First-principles data

[DFT-r2SCAN] CrMn2Fe6 (C2/m): electrons per atom (filled shells, Cr 3d) = 4.9, band centre from the Fermi level (filled shells, Cr 3d) = -2.93 eV, electrons per atom (filled shells, Mn 3d) = 5.8, band centre from the Fermi level (filled shells, Mn 3d) = -2.20 eV, electrons per atom (filled shells, Fe 3d) = 6.8, band centre from the Fermi level (filled shells, Fe 3d) = -2.41 eV
[r2SCAN+U] BaMoOF4 (Pbcm): formation energy = -3.3 eV per atom
[DFT-r2SCAN] Ba3Al2Ge2 (Immm): states at the Fermi level = 0.37 per eV per atom
[DFT-r2SCAN] Zn2Pt2O7 (Fd-3m): absorption of a small sphere in water (400 to 700 nm) = 5.4 μm²/μm³, absorption of a small sphere in water (700 to 1350 nm) = 16 μm²/μm³